DFT results

Rh2P in Fm-3m; GGA-PBE; density of electronic states g(E) within roughly 0.2 eV on either side of the Fermi level: 0.335 states/eV per atom; mean Fermi speed: 8.179 10⁵ m/s
L11 CuNi; optB86b-vdW; density of electronic states g(E) within roughly 0.2 eV on either side of the Fermi level: 0.839 states/eV per atom; mean Fermi speed: 3.531 10⁵ m/s
Fe2SbCl, 2D form; GGA-PBE; density of electronic states g(E) within roughly 0.2 eV on either side of the Fermi level: 0.403 states/eV per atom; spin polarization around the Fermi energy: 23.12 %; maximum spin magnetic moment on a single atom: 2.491 μ_B
Pd in Fm-3m, at 10 GPa; DFT-LDA; density of electronic states g(E) within roughly 0.2 eV on either side of the Fermi level: 2.131 states/eV per atom; mean Fermi speed: 2.970 10⁵ m/s
Ta2VC3 in I4/mmm, -0.75% biaxial strain in the (001) plane; GGA-PBEsol; density of electronic states g(E) within roughly 0.2 eV on either side of the Fermi level: 0.381 states/eV per atom; elastic strain energy: 3.109 meV/atom; average in-plane stress (σ_xx + σ_yy)/2 (tensile > 0): -6.614 GPa
Heusler MnFe2Si; GGA-PBEsol; density of electronic states g(E) within roughly 0.2 eV on either side of the Fermi level: 1.003 states/eV per atom; mean Fermi speed: 1.307 10⁵ m/s; spin polarization around the Fermi energy: 98.06 %; maximum spin magnetic moment on a single atom: 2.430 μ_B; isotropically averaged Drude plasma energy: 2.662 eV; ρ_0λ averaged over transport directions: 12.09 10⁻¹⁶ Ω m²
MnFe2Pd3 in No. 10; r²SCAN; density of electronic states g(E) within roughly 0.2 eV on either side of the Fermi level: 0.532 states/eV per atom; spin polarization around the Fermi energy: -51.19 %; maximum spin magnetic moment on a single atom: 4.046 μ_B
GaSn3 in No. 225, in the unit cell of GaPb3; WC (remark: doubtful); density of electronic states g(E) within roughly 0.2 eV on either side of the Fermi level: 0.717 states/eV per atom; mean Fermi speed: 8.587 10⁵ m/s
RhNiAl2 in No. 123; r²SCAN; density of electronic states g(E) within roughly 0.2 eV on either side of the Fermi level: 0.422 states/eV per atom; mean Fermi speed: 4.627 10⁵ m/s
WTiN in No. 31, in the unit cell of ZrTiN; LAK; density of electronic states g(E) within roughly 0.2 eV on either side of the Fermi level: 0.599 states/eV per atom
HfZr2S6 in I4/mmm; GGA-PBEsol; density of electronic states g(E) within roughly 0.2 eV on either side of the Fermi level: 0.188 states/eV per atom
B2NSb in No. 156; GGA-PBE; density of electronic states g(E) within roughly 0.2 eV on either side of the Fermi level: 0.249 states/eV per atom; mean Fermi speed: 4.131 10⁵ m/s
TaSi3C3Sn in No. 25; GGA-PBE; density of electronic states g(E) within roughly 0.2 eV on either side of the Fermi level: 0.348 states/eV per atom
Mn3RhN in Pm-3m, +1.2% biaxial strain in the (001) plane; r²SCAN (remark: doubtful); density of electronic states g(E) within roughly 0.2 eV on either side of the Fermi level: 1.310 states/eV per atom
Pd4SnN4 in No. 215; GGA-PBE; density of electronic states g(E) within roughly 0.2 eV on either side of the Fermi level: 0.953 states/eV per atom
CoPdSi2 in No. 4; GGA-PBE; density of electronic states g(E) within roughly 0.2 eV on either side of the Fermi level: 0.422 states/eV per atom
ZrTaTi2Si4 in No. 47; LDA (VWN); density of electronic states g(E) within roughly 0.2 eV on either side of the Fermi level: 0.565 states/eV per atom
TaV2N3 in No. 187; RPBE (remark: doubtful); density of electronic states g(E) within roughly 0.2 eV on either side of the Fermi level: 0.123 states/eV per atom
Pt2Pd3Ge2Sn3 in No. 156, under an applied pressure of 2 GPa; GGA-PBEsol; density of electronic states g(E) within roughly 0.2 eV on either side of the Fermi level: 0.454 states/eV per atom
CuGeSb2S5 in P3m1, +1% biaxial strain in the (0001) plane, other dimensions held; rev-vdW-DF2; density of electronic states g(E) within roughly 0.2 eV on either side of the Fermi level: 0.476 states/eV per atom; elastic strain energy: 1.588 meV/atom; average in-plane stress (σ_xx + σ_yy)/2 (tensile > 0): 1.282 GPa
HfTa2TiSi4 in No. 160; DFT-LDA; density of electronic states g(E) within roughly 0.2 eV on either side of the Fermi level: 0.607 states/eV per atom
ZrSnTe4, 2D form; DFT-LDA; density of electronic states g(E) within roughly 0.2 eV on either side of the Fermi level: 0.341 states/eV per atom
W (tungsten) in No. 229, ε_biax = +1.5% in the (110) plane; PW91; density of electronic states g(E) within roughly 0.2 eV on either side of the Fermi level: 0.469 states/eV per atom; mean Fermi speed: 7.840 10⁵ m/s; elastic strain energy: 10.47 meV/atom; average in-plane stress (σ_xx + σ_yy)/2 (tensile > 0): 7.017 GPa
Cu5ZnP2BiAs in No. 38; RPBE; density of electronic states g(E) within roughly 0.2 eV on either side of the Fermi level: 0.410 states/eV per atom
WNbS2Te2, 2D form; DFT-LDA; density of electronic states g(E) within roughly 0.2 eV on either side of the Fermi level: 0.612 states/eV per atom
HfVSi4 in No. 38; GGA-PBEsol; density of electronic states g(E) within roughly 0.2 eV on either side of the Fermi level: 0.582 states/eV per atom
CeTe3 (cerium tritelluride), 2D form; GGA-PBE (remark: doubtful); density of electronic states g(E) within roughly 0.2 eV on either side of the Fermi level: 1.601 states/eV per atom; spin polarization around the Fermi energy: 81.68 %
CoNi3Si4 in No. 6; r²SCAN; density of electronic states g(E) within roughly 0.2 eV on either side of the Fermi level: 0.258 states/eV per atom
CrTaC2 in No. 123; GGA-PBE; density of electronic states g(E) within roughly 0.2 eV on either side of the Fermi level: 0.425 states/eV per atom; mean Fermi speed: 3.716 10⁵ m/s; spin polarization around the Fermi energy: 43.53 %; maximum spin magnetic moment on a single atom: 2.444 μ_B
MoReSe4, 2D form, biaxially strained in plane by +1%; WC; density of electronic states g(E) within roughly 0.2 eV on either side of the Fermi level: 0.447 states/eV per atom
FeBN2 in No. 164, under an applied pressure of 8 GPa; r2SCAN+rVV10; density of electronic states g(E) within roughly 0.2 eV on either side of the Fermi level: 0.428 states/eV per atom
HfTi3VN5 in Cm; GGA-PBE; density of electronic states g(E) within roughly 0.2 eV on either side of the Fermi level: 0.425 states/eV per atom